Calculated properties

With PET-OMAD-S (machine-learned potential), we obtain for Rb4AuBr2Cl [P2/m, #10] a volume of 39.0 Å³/atom.
With DFT-PBEsol, we obtain for Ti7AlN2 [Fm-3m, #225] a volume of 13.9 Å³/atom.